Computed values

Q: What does r²SCAN+rVV10 give for HfO₂:Y (Pca2₁, 6.25% cation-site substitution, 1.56% of O sites vacant for charge balance) ((001) epitaxial film, biaxial strain of 0%, alloy modelled by one Hf₃₀Y₂O₆₃ SQS, spatially uniform switching by oxygen transit through the metal planes, via Pbcm)?
A: The mean anion–cation relative displacement is 0.705 angstrom and the effective charge of an anion over its travel is -2.03 e.